Calculated properties

bilayer of GaSe-type In2SSe (S-In-In-Se from the bottom) on InSe in AbbA BaaB stacking, sites labeled bottom to top, uppercase for anions and lowercase for cations, strained to the same lattice parameter / DFT (LDA) (remark: not checked against measurements) / valence band maximum relative to the vacuum above -5.835 eV / conduction band minimum relative to the vacuum above -4.673 eV
GaSe multilayer (N = 4) with stacking sequence (AbbA)(BccB)(AbbA)(BaaB), stacking listed bottom to top, anions in uppercase / rev-vdW-DF2 (remark: not checked against measurements) / valence band maximum relative to the vacuum above -5.424 eV / conduction band minimum relative to the vacuum above -4.397 eV
untwisted (0°) bilayer of MgCl2 atop PtS2 with the bottom-to-top stacking sequence AbC BcA, sites labeled bottom to top, uppercase for anions and lowercase for cations, strained to the same lattice parameter / rev-vdW-DF2 (remark: not checked against measurements) / valence band maximum relative to the vacuum above -6.404 eV / conduction band minimum relative to the vacuum above -4.684 eV
an NbOI2-type monolayer of NbOBr2, at +2% strain along the metal-oxygen chain axis with the other axis held, relaxed from a polar start / HSE06 on r²SCAN+rVV10 geometries (remark: not checked against measurements) / valence band maximum relative to the vacuum above (at X) -6.397 eV / conduction band minimum relative to the vacuum above (at Y) -4.396 eV